Simulation summary

RbVP2S7 [C2], neutral P interstitial, 33-atom cell, from the pure elements by r2SCAN+D3(BJ)-ATM -> formation energy 1.30 eV
Ti8Ta2C5 [P-1], neutral vacancy on the Ta sublattice, supercell size: 30 atoms, reference: pure elements by DFT-r2SCAN -> formation energy 3.98 eV
Ba2Ag4InSn3 [P-4m2], neutral Ag vacancy (site 2 of 3), 30-atom cell, from the pure elements by DFT-r2SCAN -> formation energy 0.91 eV
Zr5AlSn3 [P63/mcm], neutral native Sn interstitial, supercell size: 36 atoms, reference: pure elements by DFT (LDA) (remark: doubtful: it includes the strain energy of another functional's geometry) -> formation energy 2.52 eV